With r2SCAN, initial state alone, we obtain for Cd5TeS4 [P3m1] (element: S) a mean initial-state estimate of the S 2p3/2 binding energy of 161.43 eV and a range of the initial-state estimates of S 2p3/2 over the sites of 0.43 eV.